First-principles data

[HISS] missing O atom near the interface of an Al₂O₃ film on In₀.₅Ga₀.₅As(110), 0.3 Å into the amorphous Al2O3 from interface 1, the upper (110) face of In0.5Ga0.5As against Al2O3, at a site bonded to 2 Al + 1 Ga (remark: one site in one model; includes a wider rearrangement of the stack; the carrier is trapped on other atoms nearby; not converged with the cell's size; the same calculation in HSE06 missed its lab check): transition level above valence band of In0.5Ga0.5As (+1/0) = 0.10 eV